First-principles data

- trigonal TaCo2Sb2 in P-3m1: PET-OMat-S (machine-learned potential) (remark: without LO-TO splitting) highest-frequency Γ mode without LO–TO splitting 232 cm⁻¹
- cubic Na2PtF6 in Fm-3m: PET-MAD-S 1.6 (machine-learned potential) min. optical phonon freq. at Γ (imag. as negative) -112.6 cm⁻¹
- tetragonal FePd2Cu in P4/mmm, under uniaxial strain of +1.5% in the [001] direction, other dimensions fixed: r²SCAN+rVV10 density of electronic states g(E) within roughly 0.2 eV on either side of the Fermi level 0.566 states/eV per atom, Fermi velocity averaged over the Fermi surface 5.153 10⁵ m/s, spin polarization ratio near the Fermi energy -54.62 %, largest single-site spin moment (m_max) 3.360 μ_B, strain energy per atom 1.868 meV per atom, axial stress under uniaxial loading (tensile positive) 3.040 GPa
- β-MnB, (100) biaxial strain, ε = -2%: r²SCAN+rVV10 density of electronic states g(E) within roughly 0.2 eV on either side of the Fermi level 0.225 states/eV per atom, spin polarization ratio near the Fermi energy -14.12 %, largest single-site spin moment (m_max) 2.208 μ_B
- rhombohedral NaSbSSe in R3m: DD-r²SCANH calculated bandgap 1.26 eV
- SrPbHf2S5O in Imm2: LDA (remark: doubtful: it includes the strain energy of another functional's geometry) enthalpy of mixing ΔH_mix from the Imm2 end members SrPbHf2O6 and SrPbHf2S6 47.87 meV per atom
- FrAuS in Cmcm: PET-MAD-S 1.6 (machine-learned potential) cell volume per atom 35.9 Å³ per atom
- cubic Ba3GeO in Pm-3m: r2SCAN density 5.369 g/cm^3, mean NN distance 2.907 Å, length of lattice vector a 5.370 Å, Ge-site bond length averaged over the 12 nearest neighbours 3.797 Å
- hexagonal ZnS, under +6.75% shear between [1-100] and [0001]: vdW-DF3-opt2 strain energy per atom 7.520 meV per atom, shearing stress 1.804 GPa
- cubic CaCl2 in Fm-3m: HSE06 calculated smallest valence-to-conduction band gap at the same k-point 6.269 eV; vs experiment: CaCl2 (Pnnm): band gap 10.5 eV (single crystal, XPS and quantum yield)
- trigonal Ta2Nb2CN in P3m1, (11-20) biaxial strain, ε = +2%: r2SCAN (remark: without LO-TO splitting) highest-frequency Γ mode without LO–TO splitting 638 cm⁻¹
- orthorhombic ordered Ta0.5Nb0.5B2 in Pmma, SL with (m, n) = (2, 2): r²SCAN+rVV10 formation energy per atom -0.73 eV/atom
- cubic AuSn in Fm-3m: r2SCAN formation energy per atom -0.08 eV/atom; vs experiment: AuSn (hexagonal, P63/mmc): formation enthalpy -30.5 kJ/mol (298 K)
- trigonal KYS2 in P-3m1: SCAN formation energy per atom -2.19 eV/atom
- tetragonal Cd2SnGeN4 in I-4: PBEsol Voigt–Reuss–Hill shear modulus 58.02 GPa, Young's modulus (Voigt–Reuss–Hill average) 153.3 GPa, c11 197.3 GPa, c12 117.0 GPa, c13 122.4 GPa
- Ga3AlPAs3 in R3m, +1.2% biaxial strain in the (11-20) plane: DD-r²SCANH calculated smallest valence-to-conduction band gap at the same k-point 1.688 eV
- monoclinic Sr4PN3 in Cm: r2SCAN density of electronic states g(E) within roughly 0.4 eV on either side of the Fermi level 0.522 states/eV per atom, maximum phonon frequency at Γ (simulation cell) 1542 cm⁻¹
- tetragonal Ni2CuZn4 in I4/mmm: r2SCAN density of electronic states g(E) within roughly 0.2 eV on either side of the Fermi level 0.317 states/eV per atom
- orthorhombic NiAlGa in Amm2: r2SCAN cell volume per atom 14.9 Å³ per atom
- Hf2ZrTiO8 in Cmm2: r²SCAN+rVV10 cell volume per atom 12.0 Å³ per atom
- tetragonal YZr2Ni2 in I4/mmm, using the YTa2Ni2 cell parameters: MACE-MPA-0 (machine-learned potential) min. optical phonon freq. at Γ (imag. as negative) 66.54 cm⁻¹
- tetragonal V2Nb2CN3 in P4mm: BLYP (remark: doubtful: it includes the strain energy of another functional's geometry) formation energy per atom -0.78 eV/atom
- orthorhombic CsRb4I4Cl in Immm: HSE06 density 3.383 g/cm^3, mean NN distance 3.631 Å, length of lattice vector a 5.194 Å, unit cell dimension b 7.357 Å, c-axis lattice parameter 26.15 Å, mean interatomic distance between iodine and its 6 nearest neighbouring atoms 3.722 Å
- Hg5S2Te3 in R3m: HSE06 calculated bandgap 0.00 eV